Task: estimate the PBEsol result for orthorhombic Mg2Cd3ZnS6 (C222, no. 21).
Answer: incompressibility 62 GPa

Q: What does AM05 give for orthorhombic Ga3NAs2 (Imm2, no. 44)?
A: The D(E) averaged from about 0.4 eV below to about 0.4 eV above EF is 0.043 states/eV per atom.